compound	space group	case	theory	calculated bandgap energy [eV]
Co1 Pt2 Sc1	P4/mmm	-	HISS	0.00
ordered W$_{0.25}$Mo$_{0.75}$C(100) slab	Pmn2$_1$	7.2 Å thick film	HSE06	0.00